r²SCAN gives YMnSi₂ in P2₁/m a net magnetization of 0.0 μ_B/atom.
r2SCAN+U gives LiPbPuBr₆ in P3̄1c a net magnetization of 0.6 μ_B/atom.
r2SCAN+U gives Cs₄LaNp₃O₁₂ in I4/mmm a net magnetization of 0.0 μ_B/atom.
r2SCAN+U predicts that LiAc₂WO₆ in P2₁/c has a net magnetization of 0.0 μ_B/atom.
r2SCAN+U+rVV10 predicts that Fr₂NiCl₅ in P4/mmm has a net magnetization of 0.0 μ_B/atom.
r2SCAN+U+rVV10 predicts that Zn₂CoCl₆ in C2/c has a net magnetization of 0.0 μ_B/atom.
r²SCAN predicts that ScHfCoRu in P4mm has a net magnetization of 0.0 μ_B/atom.
r2SCAN+U gives CaCu3Mn3RuO12 in R-3 a net magnetization of 0.5 μ_B/atom.
r²SCAN gives Sc₄Co₃Zn in P4/mmm a net magnetization of 0.2 μ_B/atom.
r2SCAN+U predicts that Li₂Mn₃CrO₈ in C2/m has a net magnetization of 0.5 μ_B/atom.
r2SCAN+U+rVV10 gives ZnV₂Cl₆ in C2/m a net magnetization of 0.0 μ_B/atom.
r2SCAN+rVV10 predicts that Ba8Pd3Ag in R-3m has a net magnetization of 0.1 μ_B/atom.